First-principles data

compound	system	functional	remark	result
dissociation of adsorbed NH<sub>3</sub> into adsorbed NH<sub>2</sub> and H on NH-precovered Mo(110) (7.1 NH per nm²)	1.12 nm² surface supercell	r2SCAN+rVV10//rev-vdW-DF2	the same calculation in rev-vdW-DF2 missed its lab check on clean surfaces' barriers; the layer has a lower arrangement that the search missed; counts from the reactant's rearranged layer; the search may have missed a lower arrangement of the layer; any barrier to entering the layer is left out	transition-state energy referenced to the vapor-phase reactant -0.15 eV
the reaction Ru(acac)2(CO)2* → Ru(acac)2(CO)* + CO* on Ru(0001) precovered with 5.7 NH per nm²	1.59 nm² cell, acac: acetylacetonate	optB88-vdW//rev-vdW-DF2	the same calculation in rev-vdW-DF2 missed its lab check on clean surfaces' barriers; any barrier to entering the layer is left out	transition-state energy referenced to the vapor-phase reactant -2.08 eV
SiH<sub>3</sub>Cl* decomposition to SiH<sub>2</sub>Cl* + H* on the Si termination of C49-TiSi<sub>2</sub>(021) in the a < c < b cell setting	-	RPBE//rev-vdW-DF2	the saddle has no imaginary mode on a rigid slab	transition-state energy referenced to the vapor-phase reactant 0.45 eV
the reaction SiH4* → SiH3* + H* on Si-terminated tetragonal MoSi2(112) precovered with 14.5 F per nm²	1.24 nm² cell	rev-vdW-DF2	this method missed its lab check on clean surfaces' barriers; the layer has a lower arrangement that the search missed; the barrier may be too high, as the path starts above the reactants' lowest state; the saddle has no imaginary mode on a rigid slab; the surface itself rearranges; the layer rearranges into a higher form than its reference, and a lower one may exist; may include a further rebuilding of the surface	transition-state energy referenced to the vapor-phase reactant 0.87 eV; difference in gas-referenced transition-state energy between the covered and clean surfaces (covered − clean) 0.63 eV
reaction Rh(cod)(Cp)* → Rh(cyclo[CH2CH2CHCHCH2CHCHCH])(Cp)* + H* on Rh(111) precovered with 5.1 H per nm²	1.57 nm² cell, cod: 1,5-cyclooctadiene	RPBE//rev-vdW-DF2	any barrier to entering the layer is left out	transition-state energy referenced to the vapor-phase reactant 1.21 eV
Al(Me-amd)(CH<sub>3</sub>)<sub>2</sub>* dissociation into Al(Me-amd)(CH<sub>3</sub>)* and CH<sub>3</sub>* on Al/Rh-terminated RhAl(110)	Me-amd: N,N'-dimethylacetamidinate	RPBE//rev-vdW-DF2	-	transition-state energy referenced to the vapor-phase reactant 0.46 eV
decomposition of NH<sub>3</sub>* into NH<sub>2</sub>* and H* over Ir(111) with MeCp preadsorbed at 1.9 × 10¹⁴ cm⁻²	1.61 nm² surface supercell	RPBE//rev-vdW-DF2	any barrier to entering the layer is left out	transition-state energy referenced to the vapor-phase reactant 0.91 eV
SiHI<sub>3</sub>* → SiI<sub>3</sub>* + H* step on the Si-terminated IrSi(011) slab (axes b < a < c)	-	rev-vdW-DF2	this method missed its lab check; the path may rise further; it probably has a faster way to split; only an estimate, as no saddle converged; a reactant or product has no intact minimum; further bonds break past the saddle	transition-state energy referenced to the vapor-phase reactant -0.91 eV
elementary step W(CO)<sub>6</sub>* + * → W(CO)<sub>5</sub>* + CO* on W(110)	-	RPBE//rev-vdW-DF2	the path may rise further; only an estimate, as no saddle converged	transition-state energy referenced to the vapor-phase reactant 1.35 eV
conversion of cyclo[CH<sub>2</sub>CH<sub>2</sub>CH<sub>2</sub>CH<sub>2</sub>CH<sub>2</sub>]* to cyclo[CH<sub>2</sub>CH<sub>2</sub>CH<sub>2</sub>CH<sub>2</sub>CH]* + H* over PtSi(011) (Si-terminated, axes chosen so that b < a < c)	-	RPBE//rev-vdW-DF2	-	transition-state energy referenced to the vapor-phase reactant 1.57 eV
reaction Cu(acac)2* → Cu(CH3C(O)CHC(CH2)O)(acac)* + H* on Al-terminated θ-CuAl2(001) precovered with 21.9 Cu per nm²	1.83 nm² cell, acac: acetylacetonate	rev-vdW-DF2	this method missed its lab check on clean surfaces' barriers; counts from the reactant's rearranged layer; the top may be too high, as its layer is in a higher form than the reactant's; the layer is metastable	transition-state energy referenced to the vapor-phase reactant -2.50 eV
surface reaction Si<sub>3</sub>H<sub>8</sub>(a) → SiH<sub>3</sub>SiH<sub>2</sub>(a) + SiH<sub>3</sub>(a) on ZrSi<sub>2</sub>(021) terminated by Si (cell with c < a < b)	-	rev-vdW-DF2	this method missed its lab check; the saddle is mainly another motion than the bond's breaking	transition-state energy referenced to the vapor-phase reactant -0.71 eV
reaction Co(CO)3(NO)* → Co(CO)3* + NO* on Co/Si-terminated CoSi(100) precovered with 6.8 Cl per nm²	1.17 nm² surface supercell	RPBE//rev-vdW-DF2	the surface itself rearranges; the layer rearranges into a higher form than its reference, and a lower one may exist	transition-state energy referenced to the vapor-phase reactant 2.56 eV
the reaction AlH3(N(CH3)3)* → AlH3* + N(CH3)3* on Al/Ni-terminated NiAl(110) precovered with 3.7 (Cp) per nm²	1.64 nm² cell	RPBE//rev-vdW-DF2	only an estimate, as no saddle converged; the top lies below the separated reactants or products	transition-state energy referenced to the vapor-phase reactant 0.37 eV
surface reaction cyclo[CH<sub>2</sub>CH<sub>2</sub>CH<sub>2</sub>CH<sub>2</sub>CH<sub>2</sub>CH<sub>2</sub>]* → cyclo[CH<sub>2</sub>CH<sub>2</sub>CH<sub>2</sub>CH<sub>2</sub>CH<sub>2</sub>CH]* + H* over the Al-terminated (110) plane of Al<sub>3</sub>Ti	-	RPBE//rev-vdW-DF2	-	transition-state energy referenced to the vapor-phase reactant 2.11 eV
splitting of surface-bound RuO<sub>4</sub> into adsorbed RuO<sub>3</sub> and one oxygen adatom on the aluminum-terminated (100) face of RuAl precovered with 22.3 ruthenium atoms per square nanometer	1.07 nm² surface supercell	RPBE//rev-vdW-DF2	the surface itself rearranges; the layer rearranges into a lower form than its reference; the layer is metastable	transition-state energy referenced to the vapor-phase reactant -5.16 eV; difference in gas-referenced transition-state energy between the covered and clean surfaces (covered − clean) 0.35 eV
the reaction SiH2Cl2* → SiH2Cl* + Cl* on Si-terminated NiSi2(111)	-	RPBE//rev-vdW-DF2	-	transition-state energy referenced to the vapor-phase reactant 1.04 eV
the reaction Si3H8* → SiH3SiH2* + SiH3* on Ru/Si-terminated CsCl-type RuSi(110)	-	r2SCAN+rVV10//rev-vdW-DF2	the same calculation in rev-vdW-DF2 missed its lab check; the barrier may be too low, as DFT didn't follow the whole path; it probably has a faster way to split	transition-state energy referenced to the vapor-phase reactant -2.87 eV